{"compound": "Na2Cu2HfS4", "space_group": "C2/m", "system": "gap: HSE06, wavelength: 2000, height: 400", "method": "r2SCAN with the gap of HSE06, with independent particles", "largest principal refractive index at 2000 nm": 2.76}